Q: What does HSE06 ΔSCF on r2SCAN geometries give for a Ga atom (neighbours O at 1.85, 1.88, 1.92 and 2.19 Å; H at 1.61 Å; nearest metal Ga at 2.86 Å; 1.61 Å from the defect) at an O vacancy holding two H (charge 0; as two H on metals; the missing O was bonded to 2 Ga and 1 Zn; nearest metals Ga at 1.8 Å, Ga at 1.9 Å, Zn at 2.4 Å, Zn at 2.6 Å and Ga at 3.4 Å) in amorphous ternary oxide containing gallium and zinc in a mole ratio of 1 to 1 (remark: not checked against measurements; a learned potential made the glass; includes a lasting rearrangement of the glass)?
A: The core-level Ga 2p binding-energy shift (relative to its element's mean in the defect-free film) is 0.02 eV.

Q: What does r2SCAN+rVV10 give for a Hf atom (bonded to 4 I, and to 2 O of the surface) of intact adsorbed HfI4 on amorphous SiO₂ terminated with 2.1 OSiMe3 and 2.1 OH per nm² (θ = 0.69 nm⁻²) (remark: one small patch, and a learned potential made the glass; the surface is metastable, as it has a lower form)?
A: The shortest bond length Hf-I is 2.70 Å, the longest bond length Hf-I is 2.80 Å, the shortest bond length Hf-O (to the surface) is 2.30 Å, the longest bond length Hf-O (to the surface) is 2.39 Å and the height above the adsorbate-free surface's top heavy atom is -1.4 Å.

Q: What does PBEsol on r2SCAN geometries give for a germanium substitutional on nickel in trinickel silicide (Ni₃Si) (space group #221) (remark: not checked against measurements)?
A: The solution energy (against bulk Ge and bulk Ni) is 0.55 eV.

Q: What does harmonic transition-state theory on rev-vdW-DF2 give for MoH2Cp2* → MoH2(Cp)* + (Cp)* on Mo(110) at an O precoverage of 11.4 nm⁻² (1.75 nm² surface supercell) (remark: this method missed its lab check on clean surfaces' barriers; an adsorbate's ring lies on the surface, and has nearly left its metal; the layer has a lower arrangement that the search missed; the barrier may be far too high, as the path may not begin at the reactant's lowest pose; the saddle has no imaginary mode on a rigid slab; the layer rearranges into a higher form than its reference, and a lower one may exist; may be too fast, as any rise to the separated fragments isn't counted)?
A: The log10 of the forward rate constant in s⁻¹ (200 °C) is 3.8, the log10 of the forward rate constant in s⁻¹ (300 °C) is 5.3 and the log10 of the forward rate constant in s⁻¹ (400 °C) is 6.4.

Q: What does HSE06 on r2SCAN geometries give for an O atom (bonded to 1 In and 2 Ga at 1.88 to 2.07 Å) in amorphous ternary oxide containing indium and gallium in a mole ratio of 1 to 5 (quenched sample no. 8, free of defects) (remark: such values missed their lab check; a learned potential made the glass)?
A: The quadrupole coupling C_Q of ¹⁷O is 4.22 MHz.

Task: estimate the r2SCAN ΔSCF on r2SCAN+rVV10 geometries result for a surface Si atom (bonded to 3 N, and to N of the adsorbate; 0.3 Å below the adsorbate-free surface's top heavy atom; one of 2 alike) beside intact adsorbed SiH(NMe2)3 on bare β-Si3N4(0001) (coverage 0.67 per nm²) (remark: its lab check passed, but had no case like this; the surface is metastable, as it has a lower form; at best metastable, as a reacted form is lower).
Answer: core-level Si 2p3/2 binding energy (from the vacuum level of the adsorbate-free surface, calibrated to one measured line) 106.88 eV, core-level Si 2p3/2 binding-energy shift (relative to the substrate's own line) 0.07 eV, initial-state part of the Si 2p3/2 shift (relative to the substrate's own line) 0.14 eV and final-state (screening) part of the Si 2p3/2 shift (relative to the substrate's own line) -0.07 eV

Q: What does HSE06 on r2SCAN+rVV10 geometries give for wz-AlN:Zn,Si with 16.7% Zn and 16.7% Si as percentages of all cation sites (film orientation (0001), -1% biaxial strain, single quasi-random Al₃₂Zn₈Si₈N₄₈ supercell, lowest unconstrained path located for switching 48 formula units) (remark: not checked against measurements)?
A: The switching barrier is 91.7 meV per formula unit.

Task: estimate the r2SCAN+rVV10 result for the etch step (*Ge)GeCl3 + Br(g) → *Ge• + GeBrCl3(g) (Br• breaking the last Ge-Ge back bond; once the site has reacted with 2 Cl2) on (2×1)-reconstructed Ge(100) carrying one Cl on every dimer atom (surface unit cell of 1.28 nm²) (remark: this method missed its lab check on barriers; includes the strain of a crowded layer; semilocal DFT tends to lower or remove radicals' barriers; without the halogen atom's spin-orbit coupling).
Answer: transition-state energy (relative to the separated reactants) 0.14 eV

Task: estimate the DFT (r2SCAN) result for an In atom (bonded to 7 O at 2.14 to 2.40 Å) in amorphous In-Ga oxide (In:Ga = 3:1) (defect-free, quenched sample 5) (remark: such values missed their lab check, which had only other elements; a learned potential made the glass).
Answer: quadrupole coupling C_Q of ¹¹⁵In -191 MHz and field-gradient asymmetry η 0.49

Q: What does hybrid DFT (HSE06) give for interstitial hydrogen in amorphous indium titanium oxide (In:Ti = 5:1) (realization no. 6 of the 155-atom cell, electron chemical potential at the CBM, atomic reference ½H₂) (remark: a learned potential made the glass; not checked against measurements)?
A: The formation energy at the most stable site (charge +1) is -1.21 eV and the formation energy at the most stable site (charge -1, counting only the hydride at -1) is 0.77 eV.

Q: What does r2SCAN+rVV10 give for an N atom (bonded to H and 2 C, and to Rh of the surface) of intact adsorbed HNEt2 on adsorbate-free Rh(111) (θ = 1.01 nm⁻²)?
A: The bond length N-H is 1.02 Å, the shortest bond length N-C is 1.48 Å, the longest bond length N-C is 1.49 Å, the bond length N-Rh (to the surface) is 2.16 Å and the height above the adsorbate-free surface's top heavy atom is 2.3 Å.

Q: What does hybrid DFT (HSE06) give for Zn on Al's site next to interstitial H in alpha-Al2O3 (space group R-3c) (charge +2, spin 1, about C1 symmetry, nucleus: Al with 6 O at 1.83 to 2.02 Å, 2.0 Å from the atom with the most spin) (remark: the isotropic part lacks core polarization)?
A: The principal ²⁷Al hyperfine value (smallest in size) is -11.9 MHz, the principal ²⁷Al hyperfine value (middle in size) is -12.2 MHz and the principal ²⁷Al hyperfine value (largest in size) is -13.5 MHz.

Q: What does r2SCAN on HSE06 geometries give for Zr on Al's site next to a vacancy of Al in wurtzite AlN (space group P63mc) (charge -1, spin 1/2, about C1 symmetry, nucleus: Al with 4 N at 1.86 to 1.89 Å, 1.89 Å from the atom with the most spin)?
A: The net spin on the atom (in its Voronoi cell) is 0.000 electrons.

Q: What does r2SCAN with HSE06 band edges give for a silicon substitutional on oxygen in corundum-type gallia (best-case growth conditions for incorporation, μ_Si = -2.39 eV and μ_O = -3.34 eV with the elemental standard states as zero) (remark: not checked against measurements)?
A: The formation energy with Fermi level at valence band top (charge +2) is 0.13 eV.

Task: estimate the HISS result for a chlorine substitutional on sulfur in 2H-molybdenum(IV) sulfide (space group #194) (total spin moment of 0 μB in the +1 charge state and 1 μB in the 0 charge state) (remark: such barriers missed their lab check, and real ones can be far lower).
Answer: classical capture barrier from the configuration-coordinate curves (hole capture at charge 0) 0.11 eV

Task: estimate the DFT (r2SCAN) result for sphalerite-type ZnS with Cd occupying 4.17% of the cation sublattice (no applied stress, one SQS realization with cell contents Zn₄₆Cd₂S₄₈) (remark: not checked against measurements).
Answer: lattice constant a 5.410 Å

Q: What does rev-vdW-DF2 give for a single substitutional Zr impurity in the surface plane of W(110)?
A: The height of Zr above the clean surface's top atoms is 0.35 Å, the displacement of Zr from the lattice site is 0.35 Å, the distance from Zr to the nearest W is 2.84 Å, the Bader charge of Zr is 1.05 e and the largest displacement of a host atom is 0.08 Å.

Q: What does HSE06 on r2SCAN geometries give for an O atom (bonded to 3 In and 1 Zn; 3.71 Å from the defect) at an O vacancy holding one H (charge +1; as H on metal; the missing O was bonded to 3 In and 1 Zn; nearest metals In at 2.0 Å, Zn at 2.2 Å, In at 2.2 Å, In at 2.7 Å and Zn at 3.3 Å) in amorphous In-Zn oxide (In:Zn = 2:1) (remark: such values missed their lab check; a learned potential made the glass)?
A: The quadrupole coupling C_Q of ¹⁷O is 3.37 MHz.

Q: What does HSE06 ΔSCF on r2SCAN geometries give for the nearest metal to an H on metal at an O vacancy holding two H (charge 0) in amorphous Ga-Zn oxide (Ga:Zn = 1:2) (remark: not checked against measurements; a learned potential made the glass; some sites include a lasting rearrangement of the glass)?
A: The core-level Ga 2p binding-energy shift (relative to its element's mean in the defect-free film, mean over 7 sites where that is Ga) is 0.04 eV, the core-level Ga 2p binding-energy shift (relative to its element's mean in the defect-free film, lowest of 7 sites where that is Ga) is -0.23 eV, the core-level Ga 2p binding-energy shift (relative to its element's mean in the defect-free film, highest of 7 sites where that is Ga) is 0.58 eV, the scatter (1σ) of the core-level Ga 2p binding-energy shift (over 7 sites where that is Ga) is 0.26 eV, the core-level Zn 2p binding-energy shift (relative to its element's mean in the defect-free film, mean over 7 sites where that is Zn) is 0.16 eV and the core-level Zn 2p binding-energy shift (relative to its element's mean in the defect-free film, lowest of 7 sites where that is Zn) is -0.45 eV.

Q: What does DFT (r2SCAN) give for migration of Hf atoms through the bulk iridium lattice (remark: this method missed its lab check)?
A: The energy of the substitutional Hf above the most stable state of Hf there is 0.00 eV and the energy of the pair of substitutional Hf and a vacancy on Ir sites above the most stable state of Hf there is 1.50 eV.

Task: estimate the BEEF-vdW on rescaled rev-vdW-DF2 geometries result for outdiffusion of oxygen at the Al₃Ti(110) surface with Al termination (O coverage 5.7 atoms/nm² (4 per cell), most weakly bound atom moving from its most stable subsurface site (depth ≤ 2.15 Å) to its most stable surface site, the rest staying adsorbed) (remark: not checked against measurements; a lower minimum on the inner side makes the barrier from there higher; the highest saddle may be that of a move along the surface; the saddle leads to a state with another adatom moved; not the effective barrier, as the route passes a lower minimum that would trap the atom).
Answer: energy of the saddle point relative to the starting site (without zero-point energy) 0.26 eV

Task: estimate the DFT (r2SCAN) result for Sn substituting for W at the (114)[1-10] symmetric tilt grain boundary in C11b WSi2 (substituting for W 0.6 Å from the boundary plane, one solute atom per 0.82 nm²) (remark: not checked against measurements).
Answer: segregation energy from a substitutional site in bulk WSi2 (negative if bound) -2.55 eV

Q: What does hybrid DFT (HSE06) give for a defect pair of a tin substitutional on hafnium and a lithium interstitial defect in m-hafnium dioxide (total spin moment of 0 μB in the +1 charge state and 1 μB in the 0 charge state) (remark: one charge is never the lowest (negative U); the host also self-traps holes; from an extrapolated curve; such barriers missed their lab check, and real ones can be far lower)?
A: The Marcus capture barrier (hole capture at charge 0) is 2.02 eV.

Q: What does ωB97M-V/C-PCM//B3LYP-D4 give for the aqueous reaction H10F2N4Si4 (SMILES F[Si]1(F)N[SiH2]N[SiH2]N[SiH2]N1) + H2O → SiF2(OH)(NHSiH2NHSiH2NHSiH2NH2) (undissociated solutes at 1 mol L⁻¹ in pure water, no explicit solvent molecules) (remark: checked against only a few measurements)?
A: The Gibbs energy of reaction at 25 °C is -20.2 kJ/mol.